Formula  System  Theory  Remark  Result
H-covered Si(001)-2×1  reaction Si2H6(g) + H* → Si2H5* + H2(g) (exchange with a surface group; the molecule's Si atom gives one of its own H atoms to the leaving group, and takes the surface's) at a surface Ge atom next to Si, 2.36 nm² cell  transition-state theory on HSE06-D3(BJ)//r²SCAN+rVV10  not checked against measurements  base-10 logarithm of the rate constant (s⁻¹) at 800 °C, with the adsorbed state as the initial state 3.7; base-10 logarithm of the rate constant (s⁻¹) at 1000 °C, with the adsorbed state as the initial state 5.4
hydroxylated (101) surface of α-cristobalite SiO2, 4.9 OH nm⁻², all single silanols  reaction O-Sn(NMe2)3* + H2O → O-Sn(NMe2)2(OH)* + HNMe2 (co-reactant's ligand exchange; following O-H* + Sn(NMe2)4 → O-Sn(NMe2)3* + HNMe2; the grafted Sn is bonded to one O of the surface), 1.63 nm² slab cell  transition-state theory on r²SCAN+rVV10  this method missed its lab check on barriers; a barrierless path may exist; a lower path may exist; the products lie above the transition state  base-10 logarithm of the rate constant (s⁻¹) at 100 °C, with the adsorbed state as the initial state 10.5; base-10 logarithm of the rate constant (s⁻¹) at 200 °C, with the adsorbed state as the initial state 10.7; base-10 logarithm of the rate constant (s⁻¹) at 300 °C, with the adsorbed state as the initial state 10.9; base-10 logarithm of the rate constant (s⁻¹) at 400 °C, with the adsorbed state as the initial state 11.0
otherwise H-covered Si(001)-2×1  reaction GeH3* → GeH* + H2(g) (elimination from an adsorbed fragment; the group's H leaves with one of its own H atoms) at the two atoms of one dimer (Si-GeH3 and Si-H), 2.36 nm² cell  transition-state theory on r²SCAN+rVV10  not checked against measurements; a higher saddle may lie on the way; the surface rearranged as it relaxed  base-10 logarithm of the barrier-crossing rate constant in s⁻¹ at 400 °C 0.9; base-10 logarithm of the barrier-crossing rate constant in s⁻¹ at 600 °C 3.7; base-10 logarithm of the barrier-crossing rate constant in s⁻¹ at 800 °C 5.4; base-10 logarithm of the barrier-crossing rate constant in s⁻¹ at 1000 °C 6.7